Formula  Space group  System  Theory  Remark  Si-29 contact hyperfine constant [MHz]  Axial spin-dipolar term b of the ²⁹Si A-tensor (A∥ = a_iso + 2b) [MHz]
diamond cubic Si  Fd-3m  Sn on Si's site next to interstitial C, charge +1, spin 1/2, about Cs symmetry, nucleus: Si with 1 C at 1.82 Å and 3 Si at 2.34 to 2.40 Å, 1.82 Å from the atom with the most spin  HSE06 hybrid DFT  sensitive to the k-mesh; rough, as it's sensitive to the k-mesh; the isotropic part lacks core polarization  29.7  -1.06
α-quartz silicon dioxide  -  F(i)–F(O), charge -1, spin 1/2, about C1 symmetry, nucleus: Si with 3 O at 1.63 to 1.65 Å, with the most spin  DD-PBE0 on HSE06 geometries  this charge is never the stable one; the isotropic part lacks core polarization  -1276  -56.2
4H-SiC  P63mc  interstitial Co, 4H polytype, charge +1, spin 1, about C3v symmetry, nucleus: Si with 4 C at 1.88 to 1.90 Å, 3.78 Å from the atom with the most spin, mean of 3 alike  DD-PBE0 on HSE06 geometries  the isotropic part lacks core polarization  -7.08  -0.74
beta-silicon nitride  -  H(i)–Si(N), charge -1, spin 1/2, on the N site with 3 Si at a mean 1.74 Å, about C1 symmetry, nucleus: Si with 1 H at 1.57 Å and 3 Si at 2.14 to 2.22 Å, part of the defect and with the most spin  r2SCAN on HSE06 geometries  this charge is never the stable one; the isotropic part lacks core polarization  -474  14.5